r²SCAN gives a freestanding 0.84 nm (10-10) film of hexagonal MoP (molybdenum monophosphide) (space group P-6m2) (6 atomic planes, asymmetric terminations, P-terminated upper surface with an ordered array of 9.7 Cl adatoms per nm², 300 K, current parallel to [1-210]) (remark: not checked against measurements; the adsorbed atoms are so close that they probably repel and overlap) a conductance per unit width in the ballistic limit of 7.17 G₀/nm, a Sharvin conductance per unit cross section GSh/A of 0.661 ×10¹⁵ S/m², a conductance per unit cross section relative to bulk in the ballistic limit of 1.10, a conductivity normalised by its bulk value at the same constant τ of 0.666 and a ballistic conductance normalised by that of the bare film for the same transport direction of 0.932.
r²SCAN gives a free-standing 0.73 nm thick (111) film of Mo (space group Im-3m) (8 atomic layers, with 5.8 H atoms/nm² adsorbed in an ordered layer on the top face, 300 K, current along [10-1]) (remark: not checked against measurements) a ballistic conductance per unit width at E − EF = -0.2 eV of 5.75 G₀/nm, a ballistic conductance per unit width at E − EF = -0.1 eV of 5.60 G₀/nm, a ballistic conductance per unit width at E − EF = +0.1 eV of 4.95 G₀/nm and a ballistic conductance per unit width at E − EF = +0.2 eV of 4.03 G₀/nm.
PBEsol on rescaled r2SCAN geometries gives a freestanding 0.19 nm (100) film of cubic Ir (iridium) (space group Fm-3m) (1 ML, T = 300 K, I ∥ [001]) (remark: not checked against measurements; the relaxation wasn't fully converged; functionals differ widely on its moments) a ballistic conductance per unit width at E − EF = -0.2 eV of 11.9 G₀/nm, a ballistic conductance per unit width at E − EF = -0.1 eV of 12.2 G₀/nm, a ballistic conductance per unit width at E − EF = +0.1 eV of 11.6 G₀/nm and a ballistic conductance per unit width at E − EF = +0.2 eV of 11.5 G₀/nm.
RPBE on rescaled r2SCAN geometries predicts that a free-standing 1.07 nm thick (100) film of Cu (space group Fm-3m) (6 atomic layers, 300 K, current along [011]) (remark: not checked against measurements) has a ballistic conductance per unit width at E − EF = -0.2 eV of 14.9 G₀/nm, a ballistic conductance per unit width at E − EF = -0.1 eV of 15.1 G₀/nm, a ballistic conductance per unit width at E − EF = +0.1 eV of 15.8 G₀/nm and a ballistic conductance per unit width at E − EF = +0.2 eV of 16.0 G₀/nm.